Simulation summary

With r2SCAN, we obtain for Na6AuSc5O12 [#12] an energy of formation of -2.7 eV per atom.
Calculations on diamond NV⁻ (back-site Ge) at strain ε = (−2, +2, +2)% with PBE (216 sites) yield a zero-field splitting D of 2158 MHz and a dipolar coupling b of ¹³C at C1 of 24.9 MHz.
Calculations on Cs3Li2F5 [I4/mmm] with DD-r²SCANH with spin-orbit coupling yield a computed band gap of 10.7 eV.
Calculations on LiSiS [#164] with r2SCAN yield a volume of 19 Å³ per atom.
With r2SCAN, we obtain for CdSeO4 [#63] a density of 5.28 g/cm³, an energy above competing phases of 23 meV/atom and a cohesive energy of 3.46 eV/atom.
Calculations on Y2Mg2Nb3B12 [#187] with r2SCAN yield a net moment of 0.0 μB per atom.
With PBE, we obtain for CsRh2Se2 [I4/mmm] a largest atomic moment of 0.39 μB, a magnetisation of 0.09 T, a size of the spin polarisation at Fermi level of 30 % and a lead of parallel spins over the best other order of 0.0 meV per magnetic atom.
With r²SCAN+rVV10, we obtain for ScAlCO [#186] a computed least direct gap of 2.67 eV.
With r²SCAN+rVV10, we obtain for Cs2SnO2 [#14] a volume of 27 Å³ per atom.
Calculations on NaBa2VO5 [P21/m] with r2SCAN yield a density of 4.77 g/cm³ and a cohesive energy of 5.48 eV/atom.
Calculations on CdRh2S4 [Fd-3m] with HSE06 yield a computed least direct gap of 2.13 eV.
Calculations on Cd2GeO4 [Ama2] with r²SCAN+rVV10 yield an energy of formation of -1.6 eV per atom.
With r2SCAN, we obtain for K3AlS3 [#12] a volume of 29 Å³ per atom.
Calculations on interstitial H in PbCuBr3 [Cmcm] with the study of a defect in HSE06 (on r²SCAN+rVV10's structures) yield a defect's donor level by HSE06, below the conduction-band bottom of 1.16 eV, a defect's acceptor level by HSE06, above the valence-band top of 1.51 eV and a defect's deepest level by HSE06, from the nearer band edge of 1.16 eV.
With r²SCAN+rVV10, we obtain for CsRu2P2(001) [#139] (another cut of the same face) a surface energy of 0.8 J/m².
Calculations on ThAu2(0001) [#191] with r2SCAN yield a surface energy of 1.2 J/m².
With r²SCAN+rVV10, we obtain for fcc RuH(100) a surface energy of 2.2 J/m².
Calculations on BaLaCu3 [R-3m] with r2SCAN yield a volume of 26 Å³ per atom.
With r²SCAN+rVV10, we obtain for Ruddlesden-Popper Rb2CdCl4 an energy of formation of -2.0 eV per atom.
With r2SCAN, we obtain for Li3Sr3Si2P2 [#160] a computed band gap of 0.0 eV.
Calculations on Tl2BeSe2(010) [#72] with HSE06, with the vacuum from r²SCAN+rVV10 yield an ionisation energy by HSE06 of 4.22 eV and an electron affinity by HSE06 at the most stable face of 2.91 eV.
With HSE (25% exact exchange in Si, 33% in Ge), we obtain for Si with 8% Ge, doped with 10^19.5 cm⁻³ Ga, grown at 900 °C an acceptor level of 0.0480 eV.
With PBEsol, we obtain for SiO2: α-quartz with 1 O and 1 P added, and 1 Si removed, in charge state +1, structure c0f9a0 an energy from the start of 1.07 eV.
With r2SCAN, we obtain for orthorhombic perovskite SrHfO3 [#62] a net moment of 0.0 μB per atom.